Simulation summary

Formula	System	Functional	Remark	Segregation energy at the most stable site, relative to the most stable site in bulk Cu (negative = bound) [eV]
Co at the interface of a Σ13 (320)[001] symmetric tilt bicrystal of fcc Cu	1.45 at/nm² of solute	GGA-PBEsol	the same calculation in r2SCAN missed its lab check; the solute's site lies off the boundary plane	0.19